Calculated properties

| Compound | Case | Method | Remark | Result |
|---|---|---|---|---|
| Si(111) with H termination away from the reaction site | reaction Ge2H6(g) → Ge2H5* + H* (dissociative adsorption) at two neighbouring top atoms (bare Si and bare Si), 1.15 nm² simulation cell | r²SCAN+rVV10 | not checked against measurements | adsorption energy before reaction (negative if bound) -0.36 eV; reaction energy (from the separated reactants to the product) -2.75 eV |
| low-cristobalite SiO<sub>2</sub>(101) with 4.9 single silanol groups per square nanometre | reaction O-AlEt2* + H2O → O-AlEt(OH)* + C2H6 (co-reactant's ligand exchange; following O-H* + AlEt3 → O-AlEt2* + C2H6; the grafted Al is bonded to one O and one OH of the surface), 1.63 nm² simulation cell | rev-vdW-DF2//r²SCAN+rVV10 | not checked against measurements | adsorption energy before reaction (negative if bound) -0.92 eV; reaction energy (from the separated reactants to the separated products) -1.10 eV; reaction energy (from the separated reactants to the separated products, at the best site found) -1.91 eV; reaction energy (from the separated reactants to the adsorbed products, before desorption) -1.36 eV; desorption energy of the gaseous product 0.26 eV |